| Crystal | Space group | System | Method | Remark | Result |
|---|---|---|---|---|---|
| a bilayer of ZrSSe (Se-Zr-S from the bottom) on HfSe2 in AbC AcB stacking | - | sites lettered from the bottom, anions in capitals, strained to a common lattice | LDA | not checked against measurements; rough, as the gap is nearly or fully closed | vertical separation between the closest atomic planes of neighboring layers 2.950 Å; electrostatic potential difference (vacuum above minus vacuum below) 121.3 mV; interlayer shear mode frequency in the rigid-layer approximation 14.1 cm⁻¹; rigid-layer breathing mode frequency 33.9 cm⁻¹ |
| La2Si2O7 in non-crystalline form | - | reaction La-O + CH3OH → La-OCH3 + H-O of one molecule with one La-O bond, at one 2.64 Å bond picked as typical, with the attacked La bonded to 8 O, and the leaving O to 1 Si and 3 La at angles of 94°, 98° and 113° to the bond | PBE0-D3(BJ) on r2SCAN+rVV10 geometries | not checked against measurements; a learned potential made the glass; other bonds change too; the search is unsure in glasses with a metal | reactant complex energy with respect to the isolated molecule and the empty glass 0.69 eV |
| HfO2 | Pca21 | Sc on Hf's site next to Zr on Hf's site, charge 0, spin 1/2, about C1 symmetry, nucleus: O with 1 Zr at 2.02 Å, 1 Hf at 2.10 Å and 1 Sc at 2.16 Å, 2.69 Å from the atom with the most spin | HSE06 | the electron may be partly the host's own | ¹⁷O HFC principal value A_ii (lowest in magnitude) 0.95 MHz; ¹⁷O A-tensor eigenvalue of intermediate magnitude 1.15 MHz; ¹⁷O HFC principal value A_ii (greatest in magnitude) -17.3 MHz; core-polarisation term of the isotropic ¹⁷O HFCC 4.97 MHz |
| P42/nmc-phase Hf0.5Zr0.5O2 whose cation sites are 12.5% Gd and whose anion sites are 6.25% F | - | stress-free, one quasi-random Hf14Zr14Gd4O60F4 cell | LDA | not checked against measurements | mean electronic dielectric constant 5.17 |
| clean rutile SnO2(110) surface with 14.0 H nm⁻² adsorbed | - | removal of one surface atom as H2O(g), 1.29 nm² cell | RPBE//r2SCAN+rVV10 | not checked against measurements; a rebuilt layer, which a real surface needn't reach; an upper bound; electrons probably enter the slab's conduction band, so it's sensitive to the cell and method; sensitive to the slab's thickness | energy cost of removal at the easiest site found, with any ligands abstracted from the surface 0.44 eV |
| B-doped In2O3 (Ia-3, 9.5×10²⁰ cm⁻³, 3.12% of In sites substituted) | - | periodic array of neutral dopants, site beside 6 O, at the undoped r2SCAN lattice, lowest competing form, moved to the site beside 6 O, site symmetry 3 | r2SCAN | not checked against measurements | total-energy difference relative to the preferred form with 1 site symmetry 0.24 eV; ⟨d_NN⟩ around B 2.213 Å; smallest first-neighbour distance around boron 1.410 Å; longest bond length around B 3.017 Å; off-centre displacement of boron 1.04 Å |
| alpha-Al2O3 | R-3c | Mg on Al's site next to a vacancy of O, net spin 1 μB at charge 0 and 0 μB at charge -1 | DD-r2SCAN | such values missed their lab check | vertical PL energy, conduction band electron captured by the defect at q = 0 2.63 eV; Franck-Condon photoionization energy for electron release from charge -1 5.97 eV; classical (Franck-Condon) emission energy for radiative hole capture at charge -1 4.18 eV; vertical optical transition energy for hole ionization at q = 0 7.52 eV |
| cubic BN | - | Pd atom occupying a B lattice site | r2SCAN | the spin is unsure | unpaired electron number in the q = +2 state 1; unpaired electron number in the q = 0 state 3; unpaired electron number in the q = -1 state 2; unpaired electron number in the q = -2 state 1; unpaired electron number in the q = -3 state 0.0; local magnetic moment on the Pd atom in charge state +2, within its PAW sphere 0.40 Bohr magnetons |
| hydroxylated monoclinic ZrO2(-111), with 4.5 bridging OH per nm² | - | C atom (bonded to 2 H, O and C) of intact adsorbed SiMe3(OEt), coverage 0.75 per nm² | HSE06 ΔSCF on r2SCAN+rVV10 geometries | not checked against measurements; a bond of the surface opens | core-level C 1s binding-energy shift (relative to C bonded to 2 H, O and C in gaseous SiMe3(OEt)) -0.18 eV |
| gaseous MoO2(NH2)2 | - | name: diamidodioxomolybdenum | binary-encounter-Bethe (BEB) theory on G0W0 levels//ωB97X-D3(BJ) | not checked against measurements | peak value of the total electron ionisation cross-section Q_ion 13.3 Å²; electron energy E_max at peak ionization cross section 85 eV |
| InGaZnO4 | P2/m, No. 10 | Li–Zn complex (Li_Zn–Zn_Ga), Ga and Zn ordered in rows, charge -1, spin 1/2, about C1 symmetry, nucleus: Zn with 4 O at 1.97 to 1.99 Å, 1.97 Å from the atom with the most spin | HSE06 | the isotropic part lacks core polarization | principal component of A(⁶⁷Zn) with the smallest absolute value -17.8 MHz; ⁶⁷Zn HFC tensor eigenvalue of intermediate magnitude -18.1 MHz; principal component of A(⁶⁷Zn) with the largest absolute value -21.1 MHz |
| gaseous Rh(NMe2)2 | - | name: bis(dimethylamido)rhodium | ωB97M-V//ωB97X-D3(BJ) | spin-contaminated | Rh 4d contribution to the hole orbital after ionisation without geometry relaxation 46 %; N 2p contribution to the hole orbital after ionisation without geometry relaxation 15 % |
| monoclinic Ga2O3 | - | N–Zn complex (N_O–Zn_Ga), charge +3, spin 1/2, on the Ga site with 4 O at a mean 1.84 Å and the O site with 3 Ga at a mean 1.91 Å, about Cs symmetry, nucleus: Ga with 6 O at 1.86 to 2.25 Å, 2.62 Å from the atom with the most spin | PBEsol on HSE06 geometries | the sign means little, as η is near 1 | C_Q(⁶⁹Ga) -33.2 MHz |
| amorphous indium gallium zinc oxide with an atomic ratio of In:Ga:Zn = 3:1:2 | - | O atom (neighbours Zn at 1.98 Å (which has 4 O), Zn at 2.04 Å (4 O), In at 2.18 Å (5 O), In at 2.26 Å (5 O); 2.41 Å from the defect) at an O vacancy (charge +2; the missing O was bonded to 2 In and 1 Zn; nearest metals Zn at 2.2 Å, In at 2.6 Å, In at 2.6 Å, Zn at 2.9 Å and In at 3.1 Å) | LAK with a full core hole on r2SCAN geometries | such values missed their lab check; a learned potential made the glass | oxygen K-edge absorption threshold shift ΔE relative to the same atom in the absence of the defect 0.16 eV; centre-of-gravity shift of the O K-edge absorption spectrum with respect to the same atom in the defect-free cell -0.19 eV |
| NbB2 | P6/mmm, No. 191 | vacancy-assisted Fe migration, on Nb's site, paired with a vacancy of Nb | PBEsol on r2SCAN geometries | not checked against measurements; an upper bound; activation energies built on it missed their lab check | activation energy for migration within the (001) plane 4.82 eV; upper bound on the migration barrier for three-dimensional diffusion 6.52 eV; E_saddle,max (solute hops) − E_min (solute–vacancy pair) 1.56 eV |
| the reaction N2O* → NO* + N* on Ru(0001) precovered with 2.5 acac per nm² | - | 1.59 nm² cell, acac: acetylacetonate | harmonic transition-state theory on r2SCAN+rVV10//rev-vdW-DF2 | the same calculation in rev-vdW-DF2 missed its lab check on clean surfaces' barriers | decadic logarithm of the forward rate coefficient in s⁻¹ at 200 °C 9.1; decadic logarithm of the forward rate coefficient in s⁻¹ at 300 °C 9.7; decadic logarithm of the forward rate coefficient in s⁻¹ at 400 °C 10.2; log10(k_rev/s⁻¹) at 300 °C, per site at unit coverages -4.7; log10 of the reactive sticking probability at 300 °C, assuming no blocking by the layer 0.0 |